DFT results

Task: estimate the r2SCAN result for In4GaP5 [Imm2] (-2.4% uniaxial strain along [001]).
Answer: hole effective mass mh* harmonically averaged over directions 0.197 m₀, E_strain 2.956 meV/atom and uniaxial stress σ (positive in tension) -1.540 GPa

Q: What does r2SCAN give for In3P2As [I-4m2] (under biaxial strain of -0.8% in the (100) plane)?
A: The hole effective mass mh* harmonically averaged over directions is 0.135 m₀, the E_strain is 1.358 meV/atom and the mean in-plane stress σ∥ (positive = tensile) is -1.028 GPa.

Task: estimate the PBE result for LuF3 [P-3m1] (+1.2% biaxial strain in the (0001) plane) (remark: doubtful).
Answer: hole effective mass mh* harmonically averaged over directions 2.401 m₀

Task: estimate the PBE+D3(BJ) result for W3MoSe4Te4 [Pmm2] (uniaxial ε_[001] = +2%, ε⊥ = 0).
Answer: hole effective mass mh* harmonically averaged over directions 1.144 m₀, E_strain 4.075 meV/atom and uniaxial stress σ (positive in tension) 2.959 GPa

Q: What does PBE give for KInSe2 [I-42d] (-1% biaxial strain in the (001) plane)?
A: The hole effective mass mh* harmonically averaged over directions is 0.686 m₀, the E_strain is 0.670 meV/atom and the mean in-plane stress σ∥ (positive = tensile) is -0.309 GPa.

Task: estimate the PBEsol result for Lu2Sc2InGa2N7 [Imm2].
Answer: hole effective mass mh* harmonically averaged over directions 0.427 m₀

Task: estimate the GLLB-SC result for AlNO4 [P3_121] (shear strain of +1.5% between the [0001] and [1-100] directions) (remark: doubtful).
Answer: hole effective mass mh* harmonically averaged over directions 6.123 m₀

Task: estimate the r2SCAN result for LiOH [P4/nmm] (-1% biaxial strain in the (001) plane).
Answer: hole effective mass mh* harmonically averaged over directions 1.813 m₀

Q: What does PBE+U give for MgCd2ZnO4 [P3m1] (remark: doubtful: the gap is so narrow that the bands may be inverted)?
A: The hole effective mass mh* harmonically averaged over directions is 0.362 m₀.

Q: What does PBE give for rhombohedral Al4C3 (uniaxial strain ε = +2.4% along [1-100])?
A: The hole effective mass mh* harmonically averaged over directions is 0.679 m₀, the E_strain is 5.492 meV/atom and the uniaxial stress σ (positive in tension) is 6.239 GPa.

Task: estimate the MS2 result for SrSb2O6 [P-31m] (constrained to the SrBi2O6 lattice).
Answer: hole effective mass mh* harmonically averaged over directions 4.124 m₀

Task: estimate the GFN1-xTB (tight binding) result for B2NP [P-6m2] (remark: doubtful: it relaxed to a cell whose proportions differ from the given one's by over 8%).
Answer: hole effective mass mh* harmonically averaged over directions 0.207 m₀

Task: estimate the PBEsol result for Sc5AlIn2N8 [P2].
Answer: hole effective mass mh* harmonically averaged over directions 0.652 m₀

Task: estimate the rev-vdW-DF2 result for ordered W0.25Mo0.75Te2 [Imm2] (pressure: 4.5 GPa).
Answer: hole effective mass mh* harmonically averaged over directions 0.741 m₀

Task: estimate the PBE result for gamma-LiAlO2 (+1.6% biaxial strain parallel to (001), zero out-of-plane strain).
Answer: hole effective mass mh* harmonically averaged over directions 2.598 m₀, E_strain 3.234 meV/atom and mean in-plane stress σ∥ (positive = tensile) 2.872 GPa

Q: What does rev-vdW-DF2 give for Pb3TeO6 [Cmcm] (constrained to the Pb3SeO6 lattice)?
A: The hole effective mass mh* harmonically averaged over directions is 1.147 m₀.

Task: estimate the WC result for LiCuTa2O6 [R3] (remark: doubtful).
Answer: hole effective mass mh* harmonically averaged over directions 3.352 m₀

Q: What does PBEsol give for ordered AlP0.75Sb0.25 [Cm] (remark: doubtful)?
A: The hole effective mass mh* harmonically averaged over directions is 0.282 m₀.

Task: estimate the optB88-vdW result for Na2SnPbI6 [P4/m].
Answer: hole effective mass mh* harmonically averaged over directions 0.205 m₀

Task: estimate the PBEsol result for 15R-SiC [R3m] (-0.75% biaxial strain in the (0001) plane).
Answer: hole effective mass mh* harmonically averaged over directions 0.714 m₀
In the lab, unstrained SiC (6H, P63mc) shows a hole mass of 1 m_e.

Task: estimate the PBEsol result for BaSr2Zr3O9 [P-3m1] (remark: doubtful).
Answer: hole effective mass mh* harmonically averaged over directions 1.237 m₀

Q: What does r2SCAN give for BaSrTi2O6 [I4mm] (under biaxial strain of +1.2% in the (001) plane) (remark: doubtful)?
A: The hole effective mass mh* harmonically averaged over directions is 1.190 m₀.

Task: estimate the r2SCAN result for ZnInGaTe4 [C2] (+3% biaxial strain in the (001) plane).
Answer: hole effective mass mh* harmonically averaged over directions 0.252 m₀, E_strain 11.84 meV/atom and mean in-plane stress σ∥ (positive = tensile) 1.918 GPa

Q: What does PBE give for YInGaN3 [C2/m] (pressure: 6 GPa)?
A: The hole effective mass mh* harmonically averaged over directions is 0.637 m₀.

Q: What does LDA give for SnZnS2 [P-6m2] (pressure: 1 GPa) (remark: doubtful: the gap is so narrow that the bands may be inverted)?
A: The hole effective mass mh* harmonically averaged over directions is 1.048 m₀.

Task: estimate the PBE result for Y3C2I [P-3m1].
Answer: hole effective mass mh* harmonically averaged over directions 0.349 m₀

Q: What does LDA give for Al3PAs2 [P3m1] (shear strain of +1.5% between the [11-20] and [0001] directions)?
A: The hole effective mass mh* harmonically averaged over directions is 0.278 m₀, the E_strain is 0.572 meV/atom and the stress in shear is 0.570 GPa.

Task: estimate the PBE result for a freestanding sheet of VSeTe (uniaxially strained by +3% along a shortest lattice vector) (remark: doubtful: the gap is so narrow that the bands may be inverted).
Answer: hole effective mass mh* harmonically averaged over directions 0.907 m₀

Q: What does rev-vdW-DF2 give for FeC2N2Te2 [C2/m]?
A: The hole effective mass mh* harmonically averaged over directions is 2.059 m₀.

Q: What does PBEsol give for HfSiC2 [P3m1]?
A: The hole effective mass mh* harmonically averaged over directions is 0.931 m₀.

Q: What does LDA give for LiBSiS4 [I-4]?
A: The hole effective mass mh* harmonically averaged over directions is 0.596 m₀.

Q: What does PW91 give for CsAgF2 [R-3m] (remark: doubtful)?
A: The hole effective mass mh* harmonically averaged over directions is 2.667 m₀.